TaW7 in Im-3m, cubic; r2SCAN meta-GGA; energy of formation: -0.06 eV per atom
BaY2O4 in Pnma, orthorhombic; r2SCAN meta-GGA; energy given off in reacting with ice: 0.82 eV per molecule; mass that the first step takes up from ice: 4.8 %
CuBe2GaS4 in I-42m, tetragonal; r2SCAN meta-GGA; lattice thermal conductivity along a at 300 K by the Boltzmann equation in r2SCAN: 21.30 W/(m K); lattice thermal conductivity along b at 300 K by the Boltzmann equation in r2SCAN: 21.30 W/(m K); lattice thermal conductivity along c at 300 K by the Boltzmann equation in r2SCAN: 17.55 W/(m K); free path beyond which half of the heat is carried at 300 K by the Boltzmann equation in r2SCAN: 176.7 nm; mean lattice thermal conductivity with one isotope of each element at 300 K by the Boltzmann equation in r2SCAN: 20.49 W/(m K); share of the heat-carrying phonons' scattering that is by four-phonon collisions at 300 K by the Boltzmann equation in r2SCAN: 10.3 %
CaSnI4 in P2/m; HSE06 hybrid DFT; calculated least direct gap: 3.24 eV; density: 4.01 g/cm³; energy above competing phases: 0 meV/atom
Na5SiAs3 in P21/c; phonons at Γ and the response to a field (r2SCAN); static permittivity, as AMSET was given it: 15.7; polar phonon's effective energy: 20 meV
W2BeB in Amm2, orthorhombic; r2SCAN meta-GGA; net moment: 0.00 μB per atom
Zn(N3)2 in C2; r2SCANh; volume: 14.1 Å³ per atom
TiMnZnGa in Pmmm; r2SCAN meta-GGA; calculated band gap: 0.00 eV
Ti2GaSi3 in Amm2; r2SCAN, with independent particles; film's extinction coefficient k at 365 nm: 2.75; film's refractive index n at 365 nm: 3.40
La4ScTe5 in R-3m, rhombohedral; r2SCAN+rVV10; energy of formation: -1.72 eV per atom
BeZnSi2P4 in I-42m, tetragonal, (102) surface; r2SCAN meta-GGA; surface energy: 1.04 J/m²
Zr3O3N2 in Cmcm, orthorhombic, start: r²SCAN; GW (G0W0 from r2SCAN); calculated band gap: 4.36 eV